* ScBePS (space group P3m1): r2SCAN+rVV10 E_f -1.37 eV/atom
* LuIrO4 (space group Pnnm, orthorhombic): r²SCAN E_f -2.07 eV/atom
* K3Cu3P2 (space group R-3m, rhombohedral): optB86b-vdW E_f -0.38 eV/atom
* HgBe4Se5 (space group P21, monoclinic): r2SCAN+rVV10 E_f -0.77 eV/atom
* SrCuS2O6 (space group P21): HSE E_f -1.73 eV/atom
* LiB5O2N4 (space group P-4m2, tetragonal): r²SCAN E_f -1.68 eV/atom
* Ba2CuInS4 (space group P21/c, monoclinic): r²SCAN E_f -1.51 eV/atom
* ZrSnSiO6 (space group P-31c): r2SCAN+rVV10 E_f -2.73 eV/atom
* ErCrCoSi2 (space group P4/mmm, tetragonal): r²SCAN E_f -0.66 eV/atom
* MoGe3P5 (space group P-1): r2SCAN+rVV10 E_f -0.08 eV/atom
* CaFeNiP2 (space group I-4m2, tetragonal): r²SCAN E_f -0.84 eV/atom
* GeAs2S5 (space group P21/c, monoclinic): r2SCAN+rVV10 E_f -0.24 eV/atom
* Ir4Si3 (space group Pnma, orthorhombic): r²SCAN E_f -0.53 eV/atom
* Ni8Sn (space group I4/mmm, tetragonal): GGA-PBEsol E_f -0.06 eV/atom
* KYMo2O8 (space group Pbcn): r2SCAN+rVV10 E_f -2.66 eV/atom
* Ga2GeSb (space group Cm, monoclinic): r2SCAN+rVV10 E_f -0.03 eV/atom
* La2GdO4 (space group P63/mmc): r²SCAN E_f -3.47 eV/atom
* Ni2Sb2Te5 (space group P1, triclinic): r2SCAN+rVV10 E_f -0.17 eV/atom
* Sn5Te4 (space group P3m1, trigonal): r2SCAN+rVV10 E_f -0.24 eV/atom
* Ti5CrB9 (space group Cmcm, orthorhombic): r²SCAN E_f -0.97 eV/atom
* Sn2VO3(BO3) (space group Pc): r2SCAN+rVV10 E_f -2.17 eV/atom
* NiCu6Sn (space group P63/mmc, hexagonal): r²SCAN E_f 0.09 eV/atom
* Mg3Nb15Sn2 (space group P-4m2, tetragonal): r²SCAN E_f 0.07 eV/atom
* Sr3PtN2S2 (space group Pm, monoclinic): r²SCAN E_f -1.43 eV/atom